Calculated properties

Q: What does DFT (r2SCAN) give for C15b Laves phase CaMgNi₄?
A: The compression modulus is 117 GPa.

Q: What does r2SCAN+U give for juangodoyite Na₂Cu(CO₃)₂?
A: The compression modulus is 53 GPa.

Task: estimate the DFT (r2SCAN) result for triclinic BaGaSi₅O₂N₇ [P1].
Answer: compression modulus 159 GPa

Q: What does DFT (r2SCAN) give for monoclinic Rb₂B₂Se₇ [C2/c]?
A: The compression modulus is 15 GPa.

Q: What does DFT (r2SCAN) give for tetragonal MnPt₇Ge₂ [I4/mmm]?
A: The compression modulus is 207 GPa.

Task: estimate the r2SCAN+rVV10 result for anti-Ruddlesden–Popper Ba4As2O [I4/mmm].
Answer: compression modulus 44 GPa

Task: estimate the DFT (r2SCAN) result for monoclinic Zr₂Ti₂C₃ [C2/m].
Answer: compression modulus 186 GPa

Task: estimate the DFT (r2SCAN) result for cubic aluminum monophosphide.
Answer: compression modulus 90 GPa
When AlP (F-43m) is measured, the bulk modulus is 95 GPa.

Task: estimate the r2SCAN+U result for triclinic CuFe₂V₃O₁₂ [P1̄].
Answer: compression modulus 78 GPa

Q: What does DFT (r2SCAN) give for NaFe6Ge6 [Immm]?
A: The compression modulus is 122 GPa.

Q: What does r2SCAN+rVV10 give for rhombohedral LiYS₂ [R3̄m]?
A: The compression modulus is 54 GPa.

Q: What does DFT (r2SCAN) give for Fe3Co4Si [P4/mmm]?
A: The compression modulus is 208 GPa.